DFT results

RPBE run on C diffusion along the Σ5 (001) twist grain boundary in fcc Cu (remark: the same calculation in r2SCAN missed its lab check) finished: segregation energy relative to the most stable site in bulk Cu (negative = favourable) = -0.60 eV